DFT results

[r2SCAN meta-GGA] CsHgGaF6 (space group P312): electron effective mass = 0.79 m_e
[GLLB-SC] ordered CdS₀.₅Te₀.₅ (space group #122): electron effective mass = 0.11 m_e
[DFT (PBEsol)] A-Gd₂O₃, +1.6% biaxial strain parallel to (112̄0) (remark: doubtful): electron effective mass = 3.01 m_e
[r2SCAN meta-GGA] NaHSe (space group #11), strained +0.75% in shear between [001] and [010]: electron effective mass = 0.30 m_e
[DFT-LDA] KTlCdSnSe4 (space group I222): electron effective mass = 0.45 m_e
[r²SCAN+D3(BJ)] SNF3 (space group Pnma): electron effective mass = 0.82 m_e
[HSE06 hybrid DFT] ZnSe (space group #136), -1.5% biaxial strain parallel to (100): electron effective mass = 0.15 m_e [measured: unstrained ZnSe (F-43m): electron mass = 0.14 m_e (298 K)]
[HSE06 hybrid DFT] Ga₂Al₂BaO₇ (space group #176), at a pressure of 3 GPa: electron effective mass = 0.38 m_e
[DFT (PBEsol)] ordered TiRhSb₀.₇₅As₀.₂₅ (space group #215): electron effective mass = 0.62 m_e
[r2SCAN meta-GGA] CdPb₅Se₃Te₃ (space group #156): electron effective mass = 0.18 m_e
[r2SCAN meta-GGA] ordered SrAl₁.₅Ga₀.₅Se₄ (space group #6), lattice fixed to that of Ba₂Al₃GaSe₈: electron effective mass = 0.61 m_e
[r2SCAN meta-GGA] NiSrSeO₆ (space group #149): electron effective mass = 2.23 m_e